Q: What does r²SCAN give for NdAgO2 [R-3m]?
A: The V/N is 18.5 Å³/atom.

Task: estimate the r2SCAN+rVV10 result for Hg10 S8 Se4 Si1 Tc1 [P1, no. 1].
Answer: shear modulus 7 GPa and Young's modulus E 20 GPa

Task: estimate the r²SCAN result for B2 Ba1 O8 Si2 [P-3, no. 147].
Answer: net magnetic moment μ 0.00 μ_B/atom

Task: estimate the r²SCAN result for the (010) surface of intermetallic La6Rh5 [Pnnm, no. 58].
Answer: surface energy σ 0.97 J/m2

Q: What does r2SCAN+rVV10 give for the (101) surface of intermetallic NdCuBi2 [P4/nmm, no. 129]?
A: The work function is 4.23 eV.

Q: What does r2SCAN+rVV10 give for W3SeF16 [P-1]?
A: The mass density is 5.21 g/cm^3, the energy above the convex hull of competing phases is 25 meV atom⁻¹ and the cohesive energy of the solid is 4.80 eV per atom.

Q: What does derived from HSE06, and from the study of self-trapping (r2SCAN, with the carrier's self-interaction removed), with any spin-orbit correction give for LiSc12(NH)(NH2)5F30 [P1]?
A: The calculated band gap (including any spin-orbit correction) minus the self-trapped hole level depth is 1.81 eV.

Task: estimate the r²SCAN result for Al4 Hf4 La5 O24 Sr3 [R3, no. 146] (remark: the magnetic order is undecided).
Answer: net magnetic moment μ 0.03 μ_B/atom

Task: estimate the r2SCAN+rVV10 result for AgIn3Se5 (silver indium selenide) [P1, no. 1].
Answer: formation energy -0.60 eV per atom

Q: What does r²SCAN give for the (212) surface of intermetallic VIr4Zn3 [Pmmn, no. 59]?
A: The work function is 5.07 eV.

Task: estimate the RPBE result for the (001) surface of Ir4GeSb3 [P21/m] (slab: large).
Answer: RPBE ΔE_ads(*H) -0.40 eV, RPBE ΔE_ads(*S) -0.30 eV and ΔE_H* − ΔE_S* (RPBE) -0.10 eV

Task: estimate the r²SCAN result for the (111) surface of intermetallic LiMg2Pd [Fm-3m, no. 225].
Answer: surface energy σ 0.95 J/m2